formula  space group  system  method  result
Cd2AlCr3S8  R-3m  -  r²SCAN+rVV10  magnetic moment 0.64 μB/atom
rhombohedral ordered ZnSn₀.₅Si₀.₅O₃  R3, No. 146  -  PBE  hole mass (harmonic mean over directions) 2.134 m_e; energy of mixing from ZnSnO3 and ZnSiO3 in the R-3 structure 36.70 meV/atom
trigonal FeCo₃Pd₂  P3m1, No. 156  -  EAM (force field)  bulk modulus 172 GPa
orthorhombic iron ditelluride(110) surface  -  11.9 Å film  PET-OMat-S (machine-learned potential)  surface energy 0.71 J/m2